DFT results

- BH₂OH(ads) → BHOH(ads) + H(ads) on the Mo(111) surface: optB88-vdW//rev-vdW-DF2 (remark: the same calculation in rev-vdW-DF2 missed its lab check) activation barrier relative to the adsorbed reactant 0.15 eV, transition-state level on the energy profile, with the gas-phase reactant as zero -1.60 eV
- M-phase (P21/c) HfO₂ (011) film with 8 layers of metal ions and vacuum on both sides, surface peroxide formed by adding 3 O to each face of the 37 Å² cell: r²SCAN+rVV10 (remark: not checked against measurements) average bond length d_avg of O coordinated to 3 metal atoms at the surface with lower E_vac 2.12 Å, Bader charge averaged over O sites bound to 3 cations on the face of lower vacuum level -1.29 e, mean bond length of peroxide O bound to 2 cations (at the face with the lower vacuum level) 2.17 Å, mean Bader charge of peroxide O bound to 2 cations (at the face with the lower vacuum level) -0.65 e, mean bond length of peroxide O bound to 3 cations (at the face with the lower vacuum level) 2.17 Å, mean Bader charge of peroxide O bound to 3 cations (at the face with the lower vacuum level) -0.72 e
- the Al adatom on Al/Lu-terminated C15 Al2Lu(110), ideal cut, lowest-energy termination: DFT-r2SCAN (remark: this method missed its lab check on pure metals' adatoms; uses lower magnetic states in which it wasn't relaxed; a lower electronic state may exist; this ideal face wouldn't be stable in equilibrium) migration energy along [-110] 1.76 eV
- Li (Im-3m), (110) top surface, current along [1-11], single crystal with fully diffuse surfaces: r²SCAN + a Boltzmann size-effect model (remark: not checked against measurements) resistivity of a 5 nm wide square wire at 295 K 32.0 uOhm cm, resistivity of a 10 nm wide square wire at 295 K 21.8 uOhm cm, resistivity of a 20 nm wide square wire at 295 K 16.1 uOhm cm